With r²SCAN, we obtain for V3N (C2221) a crystallographic density D_x of 6.13 g cm⁻³, a cohesive energy of 5.50 eV per atom and a density of states at the Fermi energy of 0.609 per eV per atom. Measurements on V3N (hexagonal) find a density of 5.98 g/cm³.

With HSE06 with spin-orbit coupling where it matters, averaged at 300 K, we obtain for TlErSe₂ (R-3m) (remark: without spin-orbit coupling) an average effective mass of holes with the HSE06 hybrid functional of 0.26 m_e.

Calculations on NaCa₂Mg₂V₃O₁₂ (I4₁/acd) with HSE06 yield a mean atomic volume of 11.9 Å^3/atom.

With r²SCAN, we obtain for the NiIrSi (110) surface (F-43m) (nonmagnetic calculation) a work function of 5.05 eV.

Calculations on GePo (P2₁3) with HSE06 yield a calculated minimum direct band gap of 0.79 eV.

With r²SCAN, we obtain for Ca3La7Ce3N13 (Cm) a net spin moment of 0.00 μB per atom.

With r²SCAN, we obtain for Li₅Ti₈O₁₆ (R-3m) (remark: the magnetic order is undecided) a highest magnetic moment on any atom of 0.22 μ_B, a μ_0M of 0.09 T, an absolute spin polarisation at the Fermi level of 12 % and an energetic preference for ferromagnetism over the lowest-lying alternative ordering of 0.0 meV per magnetic atom.

With r²SCAN+rVV10, we obtain for α-Bi₂O₂(SeO₃) a K_0 of 51 GPa.

Calculations on Gd2O2Te (I4/mmm) (temperature: 300) with r²SCAN yield a four-phonon contribution to the total scattering rate of heat-carrying phonons at 300 K (BTE, r2SCAN) of 10.1 % and a MFP below which phonons contribute 50% of κ_lat at 300 K (r²SCAN, BTE) of 6.4 nm.

With r²SCAN, we obtain for Ba8Al16O31 (C2) a rigidity modulus of 44 GPa and a Young's modulus E of 113 GPa.

With r²SCAN, we obtain for Zr₂TiN (Immm) a K_0 of 148 GPa.

Calculations on Ni2BeAl (Fm-3m) with r²SCAN yield a rigidity modulus of 57 GPa and a Young's modulus E of 155 GPa.

Calculations on the (001) surface of Ga2Te (P42/ncm) with r²SCAN yield a surface formation energy of 0.61 J m-2.

Calculations on Rb₂Pd (Fm-3m) with r²SCAN yield a net spin moment of 0.00 μB per atom.

Calculations on Sm2V2O7 (Fd-3m) with r²SCAN+U yield a crystallographic density D_x of 6.55 g cm⁻³ and a ΔE vs. competing phases of 81 meV/atom.

With r²SCAN, we obtain for Cu₂InGaS₄ (I-42m) a rigidity modulus of 32 GPa and a Young's modulus E of 86 GPa.